Calculated properties

| crystal | space group | system | functional | remark | result |
|---|---|---|---|---|---|
| cubic GaCe$_{3}$ | Pm$\bar{3}$m | - | DFT (r2SCAN) | has imaginary modes | lowest phonon frequency ω$_{min}$ (imaginary shown as negative) -26 1/cm; maximum phonon wavenumber 131 1/cm |
| BaSr2AlO4F | I4/mcm | holes | r2SCAN + SOC | - | maximum PF/τ at 300 K 16 ×10¹⁰ W/(m K² s); maximum PF/τ at 600 K 29 ×10¹⁰ W/(m K² s); maximum PF/τ at 900 K 33 ×10¹⁰ W/(m K² s) |
| monoclinic Ga$_{2}$S$_{3}$ | Cm | T/K = 300 | r2SCAN+rVV10 | - | cubic anharmonicity of the forces at classical thermal amplitudes as a percentage of the harmonic term 17; percent of heat-carrying phonon scattering due to four-phonon processes 14; percent of lattice heat conduction due to interband phonon tunneling 1 |
| orthorhombic In$_{4}$As$_{3}$P | Pmm2 | electrons in the conduction band | HSE06 + SOC | - | 300 K Seebeck coefficient when doped to 1e+18 carriers per cubic centimeter -120 uV/K; 300 K Seebeck coefficient when doped to 1e+19 carriers per cubic centimeter -38 uV/K |
| Co2AlSi2 | P-3m1 | - | DFT (r2SCAN) | - | axial strain ε$_{a}$ (%) at a volume strain of 1% 0.37; % change in c per 1% change in cell volume 0.25 |
| tetragonal GaIn$_{2}$As$_{3}$ | I$\bar{4}$m2 | - | HSE06 + SOC | - | intrinsic thermopower at 300 K with a scattering rate proportional to the density of states -817 uV/K; intrinsic thermopower at 600 K with a scattering rate proportional to the density of states -391 uV/K; intrinsic thermopower at 900 K with a scattering rate proportional to the density of states -248 uV/K |
| BaZnP2O7 | P-1 | - | DFT (r2SCAN) | - | Ba phonon band center 96 1/cm; Zn phonon band center 175 1/cm; P phonon band center 639 1/cm; O phonon band center 510 1/cm |
| SrCa2Bi2 | P-3m1 | at 600 K | r2SCAN+rVV10 | - | median mean free path (MFP) of heat-conducting phonons 22 nm; median group speed of heat-conducting phonon modes 1.7 km/s; thermal-conductivity-weighted median phonon lifetime 12 ps |
| RbZnBP2O8 | P-1 | holes | HSE06 + SOC | The holes are so heavy that they may hop rather than move in bands, which the calculation assumes | maximum PF/τ at 300 K 4.3 ×10¹⁰ W/(m K² s); maximum PF/τ at 600 K 6.2 ×10¹⁰ W/(m K² s); maximum PF/τ at 900 K 7.0 ×10¹⁰ W/(m K² s) |
| tetragonal Sn$_{2}$Ru | I4/mcm | - | DFT (r2SCAN) | - | pressure coefficient of the highest-frequency mode 4.3 cm-1/GPa; mode Grüneisen parameter γ(ω$_{max}$) 2.49; lowest Grüneisen parameter among modes from 50 cm-1 upward 1.4; B$_{0}$ 133 GPa |
| hexagonal Zn$_{5}$Sm | P6/mmm | - | DFT (r2SCAN) | - | electrical resistivity along the a axis at 300 K 28 uOhm cm; c-axis resistivity at 300 K 17 uOhm cm |
| Y2MgTe4 | C2/m | at 300 K | r2SCAN+rVV10 | - | 50% thermal conductivity accumulation frequency at 100 nm grain size 47 1/cm; 90% thermal conductivity accumulation frequency at 100 nm grain size 109 1/cm |
| rhombohedral CrAlF$_{6}$ | R$\bar{3}$ | - | hybrid DFT (HSE06) | - | high-frequency relative permittivity 2.20; refractive index 1.48; refractive index anisotropy (Δn) 0.008; normal-incidence reflectance below the band gap 0.038; electronic part of the polarisability (α$_{el}$) 6.12 Å³ per formula unit |
| monoclinic Sc$_{2}$SrSi$_{3}$O$_{10}$ | P2$_{1}$/m | T/K = 300 | DFT (r2SCAN) | - | lattice thermal conductivity κ$_{L}$ in the a direction 5.9 W m-1 K-1; κ$_{L}$,b 4.4 W m-1 K-1; lattice thermal conductivity along the c axis 5.7 W m-1 K-1 |
| AgSn2TeS3 | R-3m | electrons | r2SCAN + SOC | The undoped crystal's own electrons and holes change the coefficient by 10 μV/K or more up to 10¹⁹ per cm³ at 300 K, up to 10²⁰ at 600 K and up to 10²⁰ at 900 K, and the second set's often at heavier doping and lower temperature too. Those values hang on the gap, and on giving electrons and holes the same relaxation time. r2SCAN usually makes a gap too narrow. HSE06 gives these bands a gap of 0.49 eV | 600 K Seebeck coefficient when doped to 1e+18 carriers per cubic centimeter -35 uV/K; 600 K Seebeck coefficient when doped to 1e+19 carriers per cubic centimeter -59 uV/K; 600 K Seebeck coefficient when doped to 1e+20 carriers per cubic centimeter -181 uV/K; 600 K Seebeck coefficient when doped to 1e+21 carriers per cubic centimeter -80 uV/K |
| tetragonal SnIn$_{2}$S | I$\bar{4}$2d | T/K = 600 | r2SCAN+rVV10 | - | median mean free path (MFP) of heat-conducting phonons 36 nm; median group speed of heat-conducting phonon modes 1.8 km/s; thermal-conductivity-weighted median phonon lifetime 23 ps |